DFT results

AlN, Li_Al-Hf_Al complex, charge 0, spin 1/2, about C1 symmetry, nucleus: Hf with 5 N at 1.97 to 2.81 Å, part of the defect, 4.45 Å from the atom with the most spin / HSE06 (remark: the isotropic part lacks core polarization) / Hf-177 isotropic HFCC -0.42 MHz / dipolar ¹⁷⁷Hf hyperfine coupling constant T (A∥ = a_iso + 2T) 0.37 MHz
Re (space group P6_3/mmc), O_i diffusion, along the [001] axis of maximum diffusivity / r²SCAN+rVV10 + harmonic transition-state theory on rescaled r²SCAN geometries and vibrations (remark: the same calculation in r2SCAN missed its lab check on diffusivities; reaching this path from the most stable site may cost more) / log₁₀ D (D in m²/s) at 100 °C -22.9 / log₁₀ D (D in m²/s) at 400 °C -15.5 / log₁₀ D (D in m²/s) at 800 °C -12.1 / apparent activation energy of the diffusion coefficient at 400 °C 1.22 eV / base-10 logarithm of the Arrhenius prefactor for diffusion in m²/s at 400 °C -6.4